First-principles data

Calculations on Fe on Ti's site in anatase TiO2 (I41/amd) (charge +2, spin 2, about Cs symmetry, nucleus: O with 1 Fe at 1.78 Å and 2 Ti at 2.03 to 2.06 Å, 1.78 Å from the atom with the most spin) with PBEsol on HSE06 geometries (remark: a lower, rearranged state exists) yield an isotropic ¹⁷O HFCC of -1.62 MHz, a ¹⁷O dipolar hyperfine coupling T (A∥ = a_iso + 2T) of 4.69 MHz, a ¹⁷O NQCC of -4.79 MHz and a Voronoi atomic spin population ρ of 0.153 electrons. With PBEsol on HSE06 geometries, we obtain for sulfur at the oxygen position (S_O) in InGaZnO4 (P2/m) (Ga and Zn ordered in rows, charge +1, spin 1/2, on the O site with 2 Ga and 2 Zn at a mean 2.03 Å, about Cs symmetry, nucleus: O with 2 Ga at 1.89 Å and 1 Zn at 2.02 Å, 2.92 Å from the atom with the most spin) (remark: this charge is never the stable one) an isotropic ¹⁷O HFCC of -12.7 MHz, a ¹⁷O dipolar hyperfine coupling T (A∥ = a_iso + 2T) of -6.04 MHz, a ¹⁷O NQCC of 6.13 MHz and a Voronoi atomic spin population ρ of 0.037 electrons. Calculations on N on O's site next to interstitial F in alpha-quartz SiO2 (P3221) (charge -1, spin 1/2, about C1 symmetry, nucleus: O with 2 Si at 1.59 to 1.72 Å, 2.5 Å from the atom with the most spin) with PBEsol on HSE06 geometries yield an isotropic ¹⁷O HFCC of -10.2 MHz, a ¹⁷O dipolar hyperfine coupling T (A∥ = a_iso + 2T) of -5.40 MHz, a ¹⁷O NQCC of -4.70 MHz and a Voronoi atomic spin population ρ of 0.032 electrons. With HSE06, we obtain for gallium at the hafnium position (Ga_Hf) in ordered Hf0.5Zr0.5O2 (Pc) (polar orthorhombic phase, Hf and Zr in alternate (001) planes, charge 0, spin 1/2, about C1 symmetry, nucleus: O with 1 Ga at 2.03 Å, 1 Hf at 2.36 Å and 1 Zr at 2.36 Å, with the most spin) (remark: a lower, rearranged state exists) an isotropic ¹⁷O HFCC of -50.5 MHz, a ¹⁷O dipolar hyperfine coupling T (A∥ = a_iso + 2T) of -124 MHz, a ¹⁷O NQCC of -13.2 MHz, a quadrupolar asymmetry parameter η_Q of 0.33, a Voronoi atomic spin population ρ of 0.831 electrons and a PAW-sphere s spin population of the atom of 0.012 electrons. With PBEsol on HSE06 geometries, we obtain for a vacancy–hydrogen defect pair (Va_In–H_i) in bixbyite In2O3 (charge -1, spin 1/2, on the In site with 6 O at a mean 2.19 Å, about C1 symmetry, nucleus: O with 3 In at 2.18 to 2.29 Å, with the most spin) (remark: this charge is never the stable one) an isotropic ¹⁷O HFCC of -24.2 MHz, a ¹⁷O dipolar hyperfine coupling T (A∥ = a_iso + 2T) of -89.9 MHz, a ¹⁷O NQCC of -7.08 MHz and a Voronoi atomic spin population ρ of 0.624 electrons. Calculations on lanthanum at the hafnium position (La_Hf) in m-HfO2 (charge 0, spin 1/2, about C1 symmetry, nucleus: O with 3 Hf at 2.05 to 2.14 Å, 4.93 Å from the atom with the most spin) with PBEsol on HSE06 geometries yield an isotropic ¹⁷O HFCC of -1.34 MHz, a ¹⁷O dipolar hyperfine coupling T (A∥ = a_iso + 2T) of -4.00 MHz, a ¹⁷O NQCC of 0.58 MHz and a Voronoi atomic spin population ρ of 0.025 electrons. With PBEsol on HSE06 geometries, we obtain for nitrogen at an interstitial site (N_i) in α-Al2O3 (R-3c) (charge +1, spin 1, about C1 symmetry, nucleus: O with 4 Al at 1.85 to 2.00 Å, 2.34 Å from the atom with the most spin) (remark: a lower, rearranged state exists; the ground state is unsure) an isotropic ¹⁷O HFCC of -7.07 MHz, a ¹⁷O dipolar hyperfine coupling T (A∥ = a_iso + 2T) of -4.69 MHz, a ¹⁷O NQCC of 1.83 MHz and a Voronoi atomic spin population ρ of 0.054 electrons. With HSE06, we obtain for F on O's site next to a vacancy of Zn in wurtzite ZnO (P63mc) (charge +1, spin 1, about Cs symmetry, nucleus: O with 4 Zn at 1.95 to 1.98 Å, 3.03 Å from the atom with the most spin, mean of 2 alike) an isotropic ¹⁷O HFCC of -1.77 MHz, a ¹⁷O dipolar hyperfine coupling T (A∥ = a_iso + 2T) of -2.79 MHz, a ¹⁷O NQCC of -0.59 MHz, a quadrupolar asymmetry parameter η_Q of 0.34, a Voronoi atomic spin population ρ of 0.030 electrons and a PAW-sphere s spin population of the atom of 0.001 electrons. With DD-PBE0 on HSE06 geometries, we obtain for a hydrogen–hydrogen defect pair (H_i–H_i) in monoclinic ZrO2 (charge +1, spin 1/2, about C1 symmetry, nucleus: O with 4 Zr at 2.14 to 2.29 Å, 2.14 Å from the atom with the most spin) (remark: this charge is never the stable one) an isotropic ¹⁷O HFCC of 1.23 MHz, a ¹⁷O dipolar hyperfine coupling T (A∥ = a_iso + 2T) of -6.29 MHz, a ¹⁷O NQCC of -0.38 MHz and a Voronoi atomic spin population ρ of 0.072 electrons. With HSE06, we obtain for a vacancy–hydrogen defect pair (Va_Sr–H_i) in tetragonal SrTiO3 (charge 0, spin 1/2, about C1 symmetry, nucleus: O with 2 Ti at 1.88 to 2.09 Å and 2 Sr at 2.67 to 2.68 Å, 2.66 Å from the atom with the most spin) (remark: this charge is never the stable one; some of the distortion may be the host's own) an isotropic ¹⁷O HFCC of -9.89 MHz, a ¹⁷O dipolar hyperfine coupling T (A∥ = a_iso + 2T) of -12.0 MHz, a ¹⁷O NQCC of -1.72 MHz, a quadrupolar asymmetry parameter η_Q of 0.74, a Voronoi atomic spin population ρ of 0.070 electrons and a PAW-sphere s spin population of the atom of 0.002 electrons. Calculations on an oxygen–oxygen defect pair (O_i–O_i) in beta-Ga2O3 (C2/m) (charge +1, spin 1/2, about C1 symmetry, nucleus: O with 1 O at 1.31 Å and 2 Ga at 2.03 to 2.08 Å, 1.31 Å from the atom with the most spin) with r2SCAN on HSE06 geometries (remark: this charge is never the stable one; in a test radical the isotropic part was over 25% off the all-electron value) yield an isotropic ¹⁷O HFCC of -57.0 MHz and a ¹⁷O dipolar hyperfine coupling T (A∥ = a_iso + 2T) of -68.9 MHz. With DD-PBE0 on HSE06 geometries, we obtain for iron at the tin position (Fe_Sn) in rutile SnO2 (P4_2/mnm) (charge +1, spin 3/2, about D2h symmetry, nucleus: O with 1 Fe at 1.93 Å and 2 Sn at 2.12 Å, 1.93 Å from the atom with the most spin, mean of 2 alike) (remark: the ground state is unsure) an isotropic ¹⁷O HFCC of -5.44 MHz, a ¹⁷O dipolar hyperfine coupling T (A∥ = a_iso + 2T) of 5.89 MHz and a Voronoi atomic spin population ρ of -0.040 electrons. With r2SCAN on HSE06 geometries, we obtain for a nitrogen–hydrogen defect pair (N_O–H_i) in hafnon (HfSiO4) (charge +1, spin 1/2, about C1 symmetry, nucleus: O with 1 Si at 1.64 Å and 2 Hf at 2.12 to 2.31 Å, 2.77 Å from the atom with the most spin) (remark: this charge is never the stable one; in a test radical the isotropic part was over 25% off the all-electron value) an isotropic ¹⁷O HFCC of -7.40 MHz and a ¹⁷O dipolar hyperfine coupling T (A∥ = a_iso + 2T) of -5.38 MHz.